Simulation summary

## Sr2BN2Br (R-3m, No. 166), -2% biaxial strain in the (0001) plane
r2SCANh results
computed smallest direct gap: 4.252 eV

## Na2SeO (P63mc)
PBEsol results
volume: 18.7 Å³/atom